compound	space group	method	result
SrPdP	I4$_{1}$md	r2SCAN	electric field gradient (EFG) V$_{zz}$ at strontium nuclei -1.24 ×10²¹ V/m²; EFG asymmetry (Sr) 0.08; magnitude of the Sr quadrupole coupling constant 9.17 MHz; highest-frequency Sr NQR line 1.53 MHz; electric field gradient (EFG) V$_{zz}$ at phosphorus nuclei -2.84 ×10²¹ V/m²; EFG asymmetry (P) 0.41
NaScSi$_{2}$O$_{6}$ pyroxene	-	r2SCAN	46 component of the elastic stiffness tensor in Voigt notation 0.9 GPa
Zr$_{2}$CoRu$_{5}$B$_{2}$	P4/mbm	r2SCAN	magnitude of the Co quadrupole coupling constant 21.2 MHz; highest-frequency Co NQR line 4.54 MHz; electric field gradient (EFG) V$_{zz}$ at boron nuclei 0.16 ×10²¹ V/m²; EFG asymmetry (B) 0.10; magnitude of the B quadrupole coupling constant 0.154 MHz; highest-frequency B NQR line 0.077 MHz
half-Heusler YNiBi	-	r2SCAN	B$_{0}$ 88 GPa
Y$_{6}$MoO$_{12}$	R$\bar{3}$	r2SCAN	DOS effective mass m$_{d}$* of the conduction band 14 m0; effective DOS N$_{c}$ (T = 300 K) 1.3e+21 per cm³; gap to the next-higher conduction band 0.03 eV; effective hole mass 3.8 m0; density of states effective mass of holes 12 m0; hole effective density of states (Nv) at 300 K 9.9e+20 per cm³
Ti$_{2}$N	P$\bar{3}$m1	r2SCAN	CIELAB lightness L* 76; a* 1; color parameter b* 5; CIELAB chroma 5
K3TlNp2Se6	C2/m	r2SCAN+rVV10	m$_{h}$* (∥ c) 1.2 m0; b-axis hole mass m$_{h}$,b 2.0 m0
LaGaGe2O7	P21/c	r2SCAN	energy separation ΔE to the next valence band 0.00 eV